crystal; space group; method; remark; result
Rb2ThBr4Cl2; C2/m; r2SCAN+rVV10; -; "b-axis hole mass mh,b 1.1 m₀; hole effective mass along c 1.6 m₀"
SmVO4; I41/a; r2SCAN shifted to the HSE06 gap; 4f levels left out; "photon energy hν at the 1 per micron onset of direct absorption 4.64 eV; computed absorption onset relative to the band gap 0.14 eV; photon energy hν at the 10 per micron onset of direct absorption 4.86 eV; direct-transition absorption coefficient α(589 nm) 0.00 per μm; ideal solar conversion efficiency of a 0.5 micron thick PV cell without phonon-assisted absorption 0.0 %"
In1 Li4 O6 Tc1; C2, #5; DFT (r2SCAN); -; "ΔE_hull 59 meV/atom; cohesive energy (E_coh) 4.60 eV per atom; volumetric mass density 4.79 g/cm3"
Tl2PrNdS4; P2/m; r2SCAN+rVV10; -; occupied S 3p band centre relative to the VBM -2.38 eV
Mg3Nb2O8; C2/m; GW (G0W0@r2SCAN); -; computed band gap Eg 7.02 eV
Cr1 Fr2 S2; Ibam, #72; r2SCAN+rVV10; -; CBM effective mass 6.40 m₀
Cs1 Np1 O6 Ta1; Imma, #74; DFT (r2SCAN); -; "electron DOS effective mass 3.4 m₀; 300 K effective density of conduction-band states NC 1.6e+20 cm^-3; splitting between the lowest CB and the next like-spin CB 0.00 eV; mdh* 39 m₀; 300 K effective density of valence-band states NV 6.1e+21 cm^-3; energy separation to the next valence band of the same spin 0.00 eV"
Ac1 Ce1 Cs2 Se4; P2/m, #10; r2SCAN+rVV10; -; "computed smallest direct gap 1.08 eV; bandgap calculated with spin–orbit coupling (SOC) 1.01 eV"